Computed values

According to MS1, a Mg atom occupying a Ti lattice site (Mg_Ti) (next to 1 C) in Ti3GaC (C2/m, No. 12) (1 in 18) has a DOS within ~0.4 eV of EF of 0.667 states/eV per atom.

At the PBEsol level, a neutral C vacancy (site 2 of 2) in Nb2CN (P3m1) (32-atom cell, from the pure elements) shows a formation enthalpy of 1.2 eV.

At the r2SCAN level, Fe4PdPtB4 (P4/m, No. 83) shows an average volume per atom of 10 A^3/atom.

In the lab, CoSb2 (P21/c) shows a band gap of 0.17 eV (thermal gap). At the HSE06 level, monoclinic cobalt diantimonide shows a computed Eg of 0.0 eV.